Sr2TiSnO6 (I4/m)
functional: rigid-ion Morse (force field)
remark: doubtful
cell volume per atom: 12.7 Å³/atom

CsNbWO6 (Imma), +1.5% biaxial strain in the (100) plane
functional: PET-OMat-S (machine-learned potential)
cell volume per atom: 16.8 Å³/atom

SrAl2SnO6 (R32)
functional: GGA-PBEsol
cell volume per atom: 10.5 Å³/atom

Ta3Zr3Sb2 (Pmm2)
functional: WC
remark: doubtful: it includes the strain energy of another functional's geometry
enthalpy of formation: -0.21 eV atom⁻¹